Computed values

formula	symmetry	system	method	remark	result
Ba3MnBi2O9	P-3m1	-	hybrid DFT (HSE06)	-	net magnetic moment 0.22 μB/atom
RuGe	Pnma	-	PET-MAD-S 1.6 (machine-learned potential)	-	volume 14.8 Å³/atom
Mg3Cu2Mn3	Immm	-	PBEsol+DMFT	-	computed band gap 0.00 eV
SnTa	I4/mmm	-	vdW-DF-cx	-	density of states within about 0.2 eV of the Fermi level 0.793 states/eV per atom; mean Fermi velocity 3.876 10⁵ m/s
ordered Sn0.25Si0.75O2	C2	+1.5% biaxial strain in the (001) plane	DFT (r2SCAN)	-	energy relative to the unstrained cell 0.055 meV/atom; mean in-plane stress, positive in tension 0.502 GPa
Na3PSe4	Pmn21	-	DFT (PBEsol)	-	hole mass (harmonic mean over directions) 1.792 m_e
Rh4PtSi2	R-3m	-	MACE-MPA-0 (machine-learned potential)	-	lowest optical phonon at the zone centre (negative if imaginary) 115.5 cm⁻¹
Cu2Ni2CoRh	Cm	-	PBEsol+DMFT	-	largest lasting moment of a d shell in the paramagnet 1.180 μB; largest instantaneous moment of a d shell 1.722 μB; mass enhancement of the quasiparticles 2.276
AgLiSr2P2	Pmm2	-	PET-MAD-S 1.6 (machine-learned potential)	-	volume 23.0 Å³/atom
GaFeCr2N	P4/mmm	-	hybrid DFT (HSE06)	doubtful: the result may owe much to the strain of another method's geometry	density of states within about 0.2 eV of the Fermi level 0.270 states/eV per atom; spin polarisation near the Fermi level -27.05 %
iron(II,III) sulfide (Fe3S4)	R-3m	on the lattice of Bi3S4	hybrid DFT (HSE06)	-	computed band gap 0.00 eV
IrMo	Pm-3m	-	DFT (PBEsol)	-	reflectance at 589 nm 64.10 %; refractive index at 589 nm 2.718; refractive index at 193 nm 1.053
Pb3ZnS4	P-43m	-	HSEsol	-	onset of strong absorption (10 per μm) 2.270 eV; reflectance at 589 nm 28.31 %; refractive index at 589 nm 3.270; extinction coefficient at 589 nm 0.109; refractive index at 193 nm 1.318; extinction coefficient at 193 nm 1.820
ErZrCo2	Fm-3m	+3% biaxial strain in the (110) plane	hybrid DFT (HSE06)	-	density of states within about 0.2 eV of the Fermi level 0.478 states/eV per atom; spin polarisation near the Fermi level 21.16 %; largest spin moment on one atom 2.731 μB; energy relative to the unstrained cell 18.48 meV/atom; mean in-plane stress, positive in tension 5.063 GPa
GaSCl	Amm2	+1.5% biaxial strain in the (001) plane, other dimensions held	HSE12	-	computed band gap 4.14 eV
Nb2TaN3	Immm	at 6 GPa	DFT (LDA)	-	density of states within about 0.2 eV of the Fermi level 0.452 states/eV per atom
cesium hydrosulfide (CsHS)	P2_1/m	-	DFT (PBEsol)	doubtful	hole mass (harmonic mean over directions) 1.096 m_e
Al4Ga4Te3SeS4	P3m1	-3% uniaxial strain along [11-20]	HSE06+D3	doubtful	hole mass (harmonic mean over directions) 0.276 m_e
Sn2ZnMgAs4	Fmm2	-	WC	doubtful: it includes the strain energy of another functional's geometry	energy relative to the I-4 order 7.983 meV/atom
RhFe4	I4/m	-	DFT (PBEsol)	-	density 9.178 g/cm³; mean distance to the nearest neighbour 2.464 Å; lattice constant a 6.431 Å; lattice constant c 2.855 Å; mean distance from the Rh site to its 14 nearest neighbours 2.663 Å
PbCuF6	P-3	-	N12	doubtful: it includes the strain energy of another functional's geometry	energy relative to the R-3 order 43.62 meV/atom
Ga2InLu2N5	I4mm	-	PET-OMAD-S (machine-learned potential)	-	volume 11.6 Å³/atom
GaGeBi2	Fm-3m	-	DFT (PBEsol)	-	volume 24.2 Å³/atom
Al3Pd2RhY2La	Amm2	-3% uniaxial strain along [001]	OFR2	-	computed band gap 0.00 eV